As measured, H2MgO2 (P-3m1) has a density of 2.39 g/cm³ (brucite, from specific gravity) and a cohesive energy of 2005.9 kJ/mol (enthalpy of atomisation at 298 K). Within r2SCAN+rVV10, brucite (H2MgO2) is found to have a density of 2.47 g/cm³, an energy above competing phases of -21 meV/atom and a cohesive energy of 4.35 eV/atom.
Experiment gives F2O2U (R-3m) a density of 6.37 g/cm³ (computed from X-ray data). F2O2U in #166 was studied in r2SCAN+D4, where its density equals 6.47 g/cm³ and its energy above competing phases equals -103 meV/atom.
C6STl2 in #164 was studied in r2SCAN+rVV10, where its density equals 5.36 g/cm³, its energy above competing phases equals 34 meV/atom, its cohesive energy equals 6.11 eV/atom and its states at Fermi level equals 0.02 per eV per atom.
Within DFT (PBE), NaO3RbTe in #173 is found to have a density of 4.00 g/cm³, an energy above competing phases of 68 meV/atom and a cohesive energy of 3.68 eV/atom.
Within r2SCAN+U+rVV10, Fe3(HPO4)2(OH)5·2H2O in #1 is found to have a density of 3.02 g/cm³ and an energy above competing phases of 21 meV/atom.
BaS4Th2 in #122 was studied in r2SCAN meta-GGA, where its density equals 7.10 g/cm³, its energy above competing phases equals 172 meV/atom, its cohesive energy equals 5.81 eV/atom and its states at Fermi level equals 0.78 per eV per atom.
Measurements on AlZr2 (phase not stated) find a density of 5.654 g/cm³ (X-ray density). Within r2SCAN meta-GGA, AlZr2 in #139 is found to have a density of 5.45 g/cm³, an energy above competing phases of 135 meV/atom, a cohesive energy of 5.26 eV/atom and a states at Fermi level of 0.94 per eV per atom.
Cl8NbSi in #2 was studied in r2SCAN+rVV10, where its density equals 2.42 g/cm³, its energy above competing phases equals 18 meV/atom and its cohesive energy equals 3.75 eV/atom.
Hf2TiV3 in P63/mmc was studied in DFT (PBE), where its density equals 9.14 g/cm³, its energy above competing phases equals 73 meV/atom, its cohesive energy equals 5.64 eV/atom and its states at Fermi level equals 2.04 per eV per atom.
Within r2SCAN meta-GGA, CuF3Fr in #15 is found to have a density of 6.01 g/cm³ and an energy above competing phases of 4 meV/atom.
Within r2SCAN meta-GGA, B2Co3Nb in #191 is found to have a density of 8.30 g/cm³, a cohesive energy of 5.82 eV/atom and a states at Fermi level of 0.44 per eV per atom.
K4MnMo3O12 in #1 was studied in r2SCAN+U, where its density equals 3.26 g/cm³ and its energy above competing phases equals 40 meV/atom.